First-principles data

Task: estimate the GGA-PBEsol result for Sn4GeTe5 (I4/mmm, no. 139).
Answer: E_form -0.23 eV/atom